Calculations on MoOI adsorbed on Mo(110) with detailed balance with unit sticking on r²SCAN+rVV10//rev-vdW-DF2 (remark: the same calculation in rev-vdW-DF2 missed its lab check on binding energies) yield a log10(k_des/s⁻¹) at 200 °C of -50.8, a log10(k_des/s⁻¹) at 300 °C of -38.7 and a log10(k_des/s⁻¹) at 400 °C of -30.2.
Calculations on cyclo[C(CHCH2)CHCHCHCHCH] adsorbed on Ru(0001) with detailed balance with unit sticking on rev-vdW-DF2 (remark: this method missed its lab check on binding energies) yield a log10(k_des/s⁻¹) at 200 °C of -20.7, a log10(k_des/s⁻¹) at 300 °C of -13.7 and a log10(k_des/s⁻¹) at 400 °C of -8.8.